Computed values

Crystal & Symmetry & Functional & Remark & Energy of mixing ΔE$_{mix}$ (reference states: Ca$_3$Al$_3$Si$_2$NbO$_{14}$ and Ca$_3$Ga$_3$Si$_2$NbO$_{14}$, both in space group P321) [meV per atom] \\
\hline
Ca3Al2GaSi2NbO14 & C2 & HSE06 hybrid DFT & doubtful: it includes the strain energy of another functional's geometry & 0.494 \\